When PtCo4Pd (P3m1, No. 156) is calculated with GGA-PBEsol, the theoretical band gap Eg is 0.00 eV. When WRu8 (I4/mmm) is calculated with r²SCAN, the ΔHf is 0.10 eV per atom. When FeRh2S4 (P-1, No. 2) (+2% uniaxial strain along [001]) is calculated with GGA-PBEsol, the density of states N(E) averaged over approximately EF ± 0.4 eV is 0.527 states/eV per atom, the maximum site-projected spin moment is 1.108 μ_B, the strain energy per atom is 1.913 meV atom⁻¹ and the uniaxial stress (tension positive) is 2.362 GPa. We ran EAM (force field) on Pt3Ag7 (Amm2, No. 38) (remark: without LO-TO splitting) and found that its highest-frequency Γ mode without LO–TO splitting is 191 cm-1.